{"formula": "alpha-Al2O3", "sg": "R-3c", "case": "C on O's site next to N on O's site, charge +2, spin 1/2, about C1 symmetry, nucleus: Al with 5 O at 1.84 to 1.99 Å and 1 C at 2.15 Å, 2.15 Å from the atom with the most spin", "xc": "r2SCAN on HSE06 geometries", "quadrupole coupling eQVzz/h of ²⁷Al [MHz]": 4.73, "net spin on the atom (in its Voronoi cell) [electrons]": 0.029}
{"formula": "AlN", "case": "missing N atom (v_N), charge -2, spin 1/2, about Cs symmetry, nucleus: Al with 3 N at 2.02 to 2.04 Å, with the most spin", "xc": "r2SCAN on HSE06 geometries", "quadrupole coupling eQVzz/h of ²⁷Al [MHz]": 1.87, "net spin on the atom (in its Voronoi cell) [electrons]": 0.219}